With r2SCAN+rVV10, we obtain for WCl6 in R-3 a cohesive energy with SOC of 3.35 eV/atom.
Calculations on AuSbF₆ in P1̄, no. 2 with r²SCAN yield a bulk-to-shear modulus ratio of 3.10, a vl of 2.04 km/s, a sound velocity vT (shear mode) of 0.97 km/s, an average speed of sound of 1.09 km/s, a θ_Debye of 128 K and a κph,min of 0.34 W m-1 K-1.
Calculations on Ba2Pd2Zn3 in C2/m with r²SCAN yield a G-modulus of 22.8 GPa, a Young's modulus of 60.0 GPa, a Poisson's ratio ν of 0.31, a mass per unit volume of 6.87 g cm⁻³, a bulk modulus under hydrostatic loading of 52.9 GPa and a universal anisotropy factor AU of 1.2.
With r²SCAN, we obtain for CuAg₂Au₂Zn in Pmc2₁, no. 26 an electric field gradient Vzz at Cu of 2.23 ×10²¹ V/m², a quadrupole asymmetry parameter for copper of 0.81, an absolute value of the nuclear quadrupole coupling constant of copper of 11.9 MHz, a highest NQR transition frequency for Cu of 6.56 MHz, an electric field gradient Vzz at Zn of -1.57 ×10²¹ V/m² and a quadrupole asymmetry parameter for zinc of 0.16.
With r²SCAN, we obtain for Ca₃Ni₂Zn₇ in R3̄m, no. 166 a cell volume per atom of 17.4 Å³ per atom.
With r²SCAN, we obtain for the 57Fe Mössbauer spectrum of YbFe2P2 in I4/mmm a Fe Mössbauer shift δ (w.r.t. alpha-Fe) of 0.20 mm/s, a Mössbauer quadrupole splitting of iron of -0.07 mm/s, an electric field gradient Vzz at Fe of -0.39 ×10²¹ V/m², a quadrupole asymmetry parameter for iron of 0.00 and a spin magnetic moment in the Fe atomic sphere of 0.74 μB.
With r2SCAN+rVV10, we obtain for C9H9NO3 in P-1 an E_f of -0.13 eV/atom.
Calculations on Rb₂TlVI₆ in R3̄, no. 148 with r2SCAN+U+rVV10 yield a cell volume per atom of 42.0 Å³ per atom.
Calculations on ScMg₃In in R3m, no. 160 with r²SCAN yield an ε2^inter(0.5 eV) of 105, an ε2^inter(0.75 eV) of 48, an ε2^inter(1 eV) of 33, an ε2^inter(1.25 eV) of 37, an ε2^inter(1.5 eV) of 27 and an ε2^inter(2 eV) of 22.
With r²SCAN, we obtain for TiPtSi in P2₁/m, no. 11 a bare intraband plasma frequency ħω_p of 1.68 eV, a minimum Drude plasma frequency over polarization directions of 1.11 eV, a position of the lowest plasmon resonance of 20.73 eV, a solar-weighted absorptance of an optically thick sample of 46 %, a luminous transmittance T_lum for a 10 nm thin film of 20 % and a bandwidth of hyperbolic dispersion of 0.00 eV.
Calculations on CsNa₂Be₆(BO₃)₅ in C2, no. 5 with r²SCAN yield a valence-band hole effective mass at an angle of 16° to a of 5.5 m₀, a hole effective mass at 16° from the c* axis of 17 m₀ and a hole mass along the b-axis of 40 m₀.
With r2SCAN+rVV10, we obtain for Sr₃ZnAs₃ in Cmce, no. 64 a nearest-neighbour Zn–As distance of 2.51 Å, a nearest-neighbour Sr–Zn distance of 3.06 Å and a nearest-neighbour Sr–As distance of 3.14 Å.